Simulation summary

tetragonal Bi2Ba4O (No. 107) by r2SCAN+rVV10 and r2SCAN -> highest electromechanical coupling k² in the thickness-shear mode 2.5 %, maximum effective transverse piezoelectric coefficient e31,f 0.30 C m⁻², highest figure of merit for piezoelectric energy harvesting 0.5 GPa
triclinic TaCa4N4 (No. 2), evaluated at temperature T = 300 K by r2SCAN -> phonon frequency at 50% of cumulative κ_lat (grain size 100 nm) 72 cm^-1, phonon frequency at 90% of cumulative κ_lat (grain size 100 nm) 201 cm^-1